[DFT (r2SCAN)] WFe4Ir (F-43m): net spin moment = 1.52 μB per atom
[DFT (r2SCAN)] rubidium rhodium fluoride RbRhF6 (#148): net spin moment = 0.00 μB per atom
[r2SCAN+rVV10] potassium zinc plutonium sulfide KZnPuS3 (#63): net spin moment = 0.83 μB per atom
[DFT (r2SCAN)] intermetallic Ni6RhZn (#123): net spin moment = 0.60 μB per atom
[r2SCAN+U] FeSnF4 (P21/c): net spin moment = 0.00 μB per atom
[DFT (r2SCAN)] tungsten manganese carbide W6Mn6C (#227): net spin moment = 0.00 μB per atom
[DFT (r2SCAN)] Ti5Fe4Ga (P4/mmm): net spin moment = 0.19 μB per atom
[DFT (r2SCAN)] niobium cobalt aluminum carbide Nb3CoAl2C (#227): net spin moment = 0.03 μB per atom
[r2SCAN+U+rVV10] sodium copper mercury bromide Na2CuHgBr6 (#1): net spin moment = 0.00 μB per atom
[DFT (r2SCAN)] potassium plutonium oxide KPuO2 (#194): net spin moment = 1.25 μB per atom
[DFT (r2SCAN)] silver titanium oxide AgTiO3 (#2): net spin moment = 0.00 μB per atom
[DFT (r2SCAN)] titanium antimonide Ti5Sb3 (#193): net spin moment = 0.21 μB per atom
[DFT (r2SCAN)] LaCu2PuO2S2 (#99): net spin moment = 0.62 μB per atom
[r2SCAN+U+rVV10] Cu3O2(AsF6) (#12): net spin moment = 0.17 μB per atom
[DFT (r2SCAN)] tantalum vanadium boride Ta2VB6 (#191): net spin moment = 0.14 μB per atom
[r2SCAN+rVV10] potassium neptunium plutonium sulfide K3NpPu3S8 (#166): net spin moment = 1.20 μB per atom
[r2SCAN+rVV10] potassium yttrium protactinium sulfide K2YPaS4 (#10): net spin moment = 0.00 μB per atom
[DFT (r2SCAN)] intermetallic Ni4CuZn2 (#71): net spin moment = 0.24 μB per atom
[DFT (r2SCAN)] sodium protactinium hafnium selenide Na2PaHfSe4 (#10): net spin moment = 0.00 μB per atom
[r2SCAN+U] CaV2O4 (Fddd): net spin moment = 0.00 μB per atom
[r2SCAN+U+rVV10] FeZrBr7 (Pc): net spin moment = 0.00 μB per atom
[r2SCAN+rVV10] rubidium potassium neptunium telluride RbK3Np2Te6 (#12): net spin moment = 0.00 μB per atom
[DFT (r2SCAN)] calcium cerium copper sulfide CaCeCuS4 (#11): net spin moment = 0.00 μB per atom
[DFT (r2SCAN)] manganese rhodium nitride Mn2RhN (#166): net spin moment = 0.00 μB per atom